Computed values

BaO6SrTi2 [I4mm] / DFT-PBEsol / calculated electronic band gap 1.8 eV; vs measured: Ba0.5Sr0.5TiO3 (alloy, Pm-3m): optical gap 3.05 eV (film, spin-coated at 5500 rpm on Si, annealed at 850 C, Tauc plot from reflectance)
K2NaCl3 [P-3m1], P-3m1 order with 33% unlike pairs / DFT-PBE / a-axis lattice constant 4.335 Å / unit-cell parameter c 10.73 Å / ρ 1.974 g/cm^3 / nearest-neighbor distance averaged over all atoms 3.044 Å